First-principles data

Compound  Case  Method  Remark  Result
MoCl adsorbed on Mo(110) precovered with 10.7 O per nm²  1.12 nm² cell  rev-vdW-DF2  the layer rearranges into a higher form than its reference, and a lower one may exist; the layer has a lower arrangement that the search missed  nearest-neighbor distance from adsorbate Mo to surface Mo 2.45 Å; minimum adsorbate–surface Cl–Mo distance 2.62 Å; intramolecular Mo–Cl bond length of the adsorbed species 2.34 Å
Mo₂N(001) slab (β phase, Mo/N termination) with MoO(NH₂)Cl₄ adsorbed  -  rev-vdW-DF2  some starts fell apart, so it may be short-lived  nearest-neighbor distance from adsorbate Mo to surface Mo 2.65 Å; minimum adsorbate–surface Cl–Mo distance 2.44 Å; minimum adsorbate–surface N–Mo distance 2.12 Å; minimum adsorbate–surface O–Mo distance 2.05 Å; longest molybdenum-chlorine bond length in the adsorbate 2.61 Å; intramolecular Mo–N bond length of the adsorbed species 2.10 Å